Calculations on V3MoN4 (P-6m2, no. 187) with LAK yield a volume of 9.2 Å³/atom. Calculations on LiHg2AlSe4 (I-4) with OFR2 yield a volume of 25.5 Å³/atom. Calculations on TiPdNiGa (F-43m, no. 216) with OFR2 yield a volume of 13.6 Å³/atom. Calculations on MgCuAl (Imma, no. 74) (at 5 GPa) with PET-OMAD-S (machine-learned potential) yield a volume of 14.6 Å³/atom.